Computed values

formula; system; functional; remark; E_seg relative to a substitutional site in bulk TiSi2 (negative if bound) [eV]
Co substituting for Ti at the (113) twin boundary in C54 TiSi2; substituting for Ti 1.2 Å from the boundary plane, one solute atom per 0.72 nm², with a the shortest axis and c the longest; r²SCAN; not checked against measurements; -1.83